1. La2AlN3 (C2/c): DFT (r2SCAN) theoretical density 6.26 g/cm^3, energy relative to competing phases -19 meV/atom, E_coh 5.89 eV atom⁻¹
2. Ge4Te3Se (R3m, No. 160): r²SCAN+rVV10 theoretical density 5.92 g/cm^3, energy relative to competing phases 47 meV/atom, E_coh 3.37 eV atom⁻¹
3. A15 Ta3Au (Pm-3n, No. 223): DFT (r2SCAN) theoretical density 17.37 g/cm^3, energy relative to competing phases 54 meV/atom, E_coh 6.88 eV atom⁻¹, total DOS at the Fermi energy 1.47 per eV per atom
4. Rh2SnGe (P21/c): DFT (r2SCAN) theoretical density 9.80 g/cm^3, energy relative to competing phases -28 meV/atom, E_coh 5.06 eV atom⁻¹, total DOS at the Fermi energy 0.43 per eV per atom
5. HfTi2AlN (Cmcm): DFT (r2SCAN) theoretical density 7.10 g/cm^3, energy relative to competing phases -1 meV/atom, E_coh 5.90 eV atom⁻¹, total DOS at the Fermi energy 0.45 per eV per atom
6. CoGa11Se30 (P1, No. 1): r²SCAN+rVV10 theoretical density 5.07 g/cm^3, energy relative to competing phases 51 meV/atom, E_coh 3.27 eV atom⁻¹
7. LiNd2Si2 (P4/mbm, No. 127): DFT (r2SCAN) theoretical density 4.88 g/cm^3, energy relative to competing phases 40 meV/atom, total DOS at the Fermi energy 0.48 per eV per atom
8. Ba3N (P63/mcm, No. 193): r²SCAN+rVV10 theoretical density 3.95 g/cm^3, energy relative to competing phases -5 meV/atom, E_coh 3.35 eV atom⁻¹, total DOS at the Fermi energy 0.68 per eV per atom
9. copper gallium oxide (CuGaO2) (P21, No. 4): DFT (r2SCAN) theoretical density 5.76 g/cm^3, E_coh 4.44 eV atom⁻¹; vs experimental value: CuGaO2 (R-3m): density = 6.034 g/cm³ (X-ray)
10. Ga2GeBr8 (C2/m, No. 12): rev-vdW-DF2 theoretical density 3.98 g/cm^3, energy relative to competing phases 11 meV/atom
11. SrRhSb (P21/c, No. 14): r²SCAN+rVV10 theoretical density 6.75 g/cm^3, energy relative to competing phases 4 meV/atom, E_coh 4.38 eV atom⁻¹, total DOS at the Fermi energy 0.25 per eV per atom
12. AgIn3Sb2Te2 (Cmm2, No. 35): r²SCAN+rVV10 theoretical density 5.78 g/cm^3, energy relative to competing phases 39 meV/atom, E_coh 2.94 eV atom⁻¹
13. Th2ReAl3 (P63/mmc, No. 194): r²SCAN+rVV10 theoretical density 9.90 g/cm^3, energy relative to competing phases -22 meV/atom, E_coh 5.74 eV atom⁻¹, total DOS at the Fermi energy 0.48 per eV per atom
14. YCrTeO6 (P-31c, No. 163): DFT (r2SCAN) theoretical density 5.49 g/cm^3, energy relative to competing phases -15 meV/atom, E_coh 5.34 eV atom⁻¹
15. ErNiAs (P63/mmc, No. 194): DFT (r2SCAN) theoretical density 9.50 g/cm^3, energy relative to competing phases 28 meV/atom, total DOS at the Fermi energy 0.33 per eV per atom
16. TiRh4In3 (Im-3m, No. 229): DFT (r2SCAN) theoretical density 10.44 g/cm^3, energy relative to competing phases 43 meV/atom, E_coh 4.81 eV atom⁻¹, total DOS at the Fermi energy 0.46 per eV per atom